Computed values

In dangling bond (backed by two P and one O) with Si in place of the In near the interface of Al2O3 on In-terminated InP(001), interface 1 (cation-terminated upper (001) face of InP under Al2O3), 0.4 Å into InP by HISS (remark: one site in one model; the same calculation in HSE06 missed its lab check) → Fermi level position above the InP VBM where the stable charge state changes between +1 and 0 1.08 eV
H interstitial in the interfacial region of HfO2 on In-terminated (001) InP, 6.2 Å into the InP from interface 2, the lower cation-terminated (001) face of InP against HfO2, bonded to 1 P at charge +1, bonded to 1 In at charge -1 by TASK (remark: one site in one model; its depth differs with its charge; the same calculation in HSE06 missed its lab check) → Fermi level position above the InP VBM where the stable charge state changes between +1 and -1 1.18 eV